Calculated properties

BaScO2F in P4/mmm by r2SCAN -> G 80 GPa, E 199 GPa
cesium silver phosphide (Cs3Ag3P2) in R-3m by r²SCAN+rVV10 -> G 9 GPa, E 25 GPa
thorium iridium aluminum silicide (ThIrAl2Si) in I4mm by r2SCAN -> G 66 GPa, E 168 GPa
AuCu3-type ScIn3 by r2SCAN -> G 23 GPa, E 61 GPa
thallium hafnium sulfide (Tl2HfS3) in P21/m by r2SCAN -> G 15 GPa, E 39 GPa
nickel beryllium phosphide (NiBe3P2) in Pn-3m by r2SCAN -> G 70 GPa, E 180 GPa
cotunnite-type PbF2 by r2SCAN -> G 17 GPa, E 46 GPa [measured: PbF2 (β, Fm-3m): shear modulus 22.7 GPa, Young's modulus 60.6 GPa]
La-Pd-Ga compound LaPdGa2 in Cmcm by r2SCAN -> G 35 GPa, E 93 GPa